r2SCAN run on PtAl5Th2 (Amm2) (remark: doubtful: the cell and its end members may not have kept one structure) finished: energy relative to the composition-weighted average of ThPt3 and ThAl3 in their P63/mmc forms = -88.88 meV per atom